Computed values

Within r²SCAN+rVV10, amorphous Hf55Ba39La6 oxide (remark: a learned potential made the glass) is found to have a mass per unit volume of 7.300 g cm⁻³, a Young modulus of 80.206 GPa, an average cation coordination number of 6.377, an average bond distance of 2.403 angstrom and a formation energy relative to the pure elements of -3.557 eV/atom.
amorphous germanium-arsenic-selenium (14 at.% Ge, 22 at.% As and 64 at.% Se) was studied in r²SCAN+rVV10 (remark: a learned potential made the glass), where its volumetric mass density equals 4.23 g cm⁻³.
Within r²SCAN+rVV10, a-Ta-Nb-Zr-La-O (cation ratio Ta:Nb:Zr:La = 66:18:11:5) (remark: a learned potential made the glass) is found to have a mass per unit volume of 6.799 g cm⁻³, a Young modulus of 88.724 GPa, an average cation coordination number of 5.886, an average bond distance of 2.022 angstrom and a formation energy relative to the pure elements of -3.090 eV/atom.
amorphous germanium-arsenic-tellurium-sulfur (36 at.% Ge, 28 at.% As, 26 at.% Te and 10 at.% S) was studied in r²SCAN+rVV10 (remark: a learned potential made the glass), where its mass per unit volume equals 4.989 g cm⁻³, its Young modulus equals 32.564 GPa, its mean number of nearest neighbours equals 3.007, its average bond distance equals 2.535 angstrom and its formation energy relative to the pure elements equals 0.038 eV/atom.
amorphous Zn/Si-doped In2O3 (12 cation % Zn and 6 cation % Si) was studied in r²SCAN+rVV10 (remark: a learned potential made the glass), where its mass per unit volume equals 6.503 g cm⁻³, its Young modulus equals 102.679 GPa, its average cation coordination number equals 5.388, its average bond distance equals 2.120 angstrom and its formation energy relative to the pure elements equals -1.852 eV/atom.
Within r²SCAN+rVV10, a-Si-B-P-O (cation ratio Si:B:P = 71:24:5) (remark: a learned potential made the glass; the cells have voids) is found to have a volumetric mass density of 2.12 g cm⁻³.
a-Ti-Nb-Al-O (cation ratio Ti:Nb:Al = 68:18:14) was studied in r²SCAN+rVV10 (remark: a learned potential made the glass), where its volumetric mass density equals 4.05 g cm⁻³.
Within r²SCAN+rVV10, amorphous indium-germanium-sulfur (10 at.% In, 5 at.% Ge and 85 at.% S) (remark: a learned potential made the glass) is found to have a volumetric mass density of 2.66 g cm⁻³.
cobalt-zirconium-phosphorus metallic glass (74 at.% Co, 8 at.% Zr and 18 at.% P) was studied in r²SCAN (remark: a learned potential made the glass), where its volumetric mass density equals 8.00 g cm⁻³.
tungsten-nickel metallic glass (71 at.% W and 29 at.% Ni) was studied in r²SCAN (remark: a learned potential made the glass; some cells are partly ordered), where its volumetric mass density equals 16.8 g cm⁻³.
Within r²SCAN+rVV10, amorphous germanium-arsenic-tellurium-sulfur (30 at.% Ge, 7 at.% As, 28 at.% Te and 35 at.% S) (remark: a learned potential made the glass) is found to have a volumetric mass density of 4.10 g cm⁻³.
a-Ta-Bi-Al-O (cation ratio Ta:Bi:Al = 61:29:10) was studied in r²SCAN+rVV10 (remark: a learned potential made the glass), where its volumetric mass density equals 7.84 g cm⁻³.
Within r²SCAN, Mo4Si metallic glass (remark: a learned potential made the glass) is found to have a volumetric mass density of 8.92 g cm⁻³.
a-Al19.1La12.5Hf10O40.9N17.5 was studied in r²SCAN+rVV10 (remark: a learned potential made the glass), where its mass per unit volume equals 5.961 g cm⁻³, its Young modulus equals 119.854 GPa, its average cation coordination number equals 5.280, its average bond distance equals 2.170 angstrom and its formation energy relative to the pure elements equals -2.872 eV/atom.
amorphous gallium-germanium-tellurium (7 at.% Ga, 13 at.% Ge and 80 at.% Te) was studied in r²SCAN+rVV10 (remark: a learned potential made the glass), where its mass per unit volume equals 5.504 g cm⁻³, its Young modulus equals 21.257 GPa, its mean number of nearest neighbours equals 2.618, its average bond distance equals 2.717 angstrom and its formation energy relative to the pure elements equals 0.012 eV/atom.
iron-cobalt-boron metallic glass (45 at.% Fe, 25 at.% Co and 30 at.% B) was studied in r²SCAN (remark: a learned potential made the glass), where its volumetric mass density equals 7.46 g cm⁻³.
Within r²SCAN+rVV10, amorphous Si69Y31 oxynitride with 50% N (remark: a learned potential made the glass) is found to have a volumetric mass density of 3.68 g cm⁻³.
iron-boron-phosphorus metallic glass (65 at.% Fe, 22 at.% B and 13 at.% P) was studied in r²SCAN (remark: a learned potential made the glass), where its mass per unit volume equals 6.864 g cm⁻³, its mean number of nearest neighbours equals 11.64, its average bond distance equals 2.429 angstrom and its formation energy relative to the pure elements equals -0.091 eV/atom.
amorphous As38Se37Te25 was studied in r²SCAN+rVV10 (remark: a learned potential made the glass), where its mass per unit volume equals 4.850 g cm⁻³, its Young modulus equals 16.388 GPa, its mean number of nearest neighbours equals 2.403, its average bond distance equals 2.520 angstrom and its formation energy relative to the pure elements equals 0.026 eV/atom.
a-Hf-Si-Ta-Nb-O (cation ratio Hf:Si:Ta:Nb = 54:20:14:12) was studied in r²SCAN+rVV10 (remark: a learned potential made the glass), where its mass per unit volume equals 7.121 g cm⁻³, its Young modulus equals 110.997 GPa, its average cation coordination number equals 5.601, its average bond distance equals 1.997 angstrom and its formation energy relative to the pure elements equals -3.341 eV/atom.
Within r²SCAN+rVV10, a-Zr26.8Hf9.3Al2.7O30.6N30.6 (remark: a learned potential made the glass) is found to have a volumetric mass density of 6.56 g cm⁻³.
Within r²SCAN+rVV10, a-La-Ti-O (cation ratio La:Ti = 61:39) (remark: a learned potential made the glass) is found to have a volumetric mass density of 5.55 g cm⁻³.
amorphous tungsten-nitrogen (79 at.% W and 21 at.% N) was studied in r²SCAN (remark: a learned potential made the glass), where its mass per unit volume equals 17.041 g cm⁻³, its mean number of nearest neighbours equals 10.899, its average bond distance equals 2.752 angstrom and its formation energy relative to the pure elements equals 0.193 eV/atom.
a-Al-Ti-Mg-O (cation ratio Al:Ti:Mg = 72:19:9) was studied in r²SCAN+rVV10 (remark: a learned potential made the glass), where its mass per unit volume equals 3.306 g cm⁻³, its Young modulus equals 141.638 GPa, its average cation coordination number equals 4.824, its average bond distance equals 1.857 angstrom and its formation energy relative to the pure elements equals -3.221 eV/atom.